{"formula": "MFM capacitor at V = 0 (film: Pca21 HfO2 (111), both electrodes: Ru (0001))", "case": "6 cation planes thick, hcp Ru strained to fit the film, abrupt single-domain model, polarization counted from cubic fluorite, with 1/2 O added for each outermost cation at its top interface, polarized away from the top interface", "xc": "PBEsol on r²SCAN+rVV10 geometries", "remark": "the same calculation in HSE06 missed its lab check", "conduction-band offset from the electrode Fermi level (P away from the interface) [eV]": 2.32, "φBn at the interface where P points from the film into the electrode [eV]": 2.03, "Schottky barrier for holes ΦBp (P away from the contact) [eV]": 2.01, "EF − EV at the interface that the polarisation points towards [eV]": 2.30}